RPBE on r2SCAN geometries gives an extra Ag atom in amorphous Ta4N5 (relaxed from the largest voids, mean over sites) (remark: not checked against measurements; a learned potential made the glass; the glass settled further at some sites) a solution energy (against bulk Ag) of 1.43 eV.
r2SCAN+rVV10 gives the reaction Ru(tmm)(CO)3 → C7H5O3Ru* + H* (by C-H scission; Ru(tmm)(CO)3 = tricarbonyl(trimethylenemethane)ruthenium) at a full inhibitor layer of 3-hexyne (bound by hexyne → C6H9* + ½ H2; 3.3 per nm²), less one molecule per cell, on clean molybdenum (110) surface (1.54 nm² surface unit cell) (remark: an unconfirmed saddle) a Bader charge of the reacting Mo atom at the transition state of 0.12 e, a Bader charge of the reacting C atom at the transition state of -0.55 e and a Bader charge of the reacting H atom at the transition state of -0.13 e.